Calculated properties

According to r²SCAN+rVV10, Ti–Al–Hf–O glass (14.1 at.% Ti, 11.6 at.% Al, 9.5 at.% Hf and 64.7 at.% O) (remark: a learned potential made the glass) has a ρ of 5.41 g/cm^3.
According to r²SCAN+rVV10, Zn–In–O glass (24.2 at.% Zn, 20.6 at.% In and 55.2 at.% O) (remark: a learned potential made the glass) has a minimum thermal conductivity at 300 K (Cahill-Pohl model) of 0.89 W m⁻¹ K⁻¹, a Cahill–Pohl κ_min in the high-temperature limit of 1.0 W m⁻¹ K⁻¹, a longitudinal wave velocity of 4.95 km s⁻¹ and a shear-wave velocity VS of 2.42 km s⁻¹.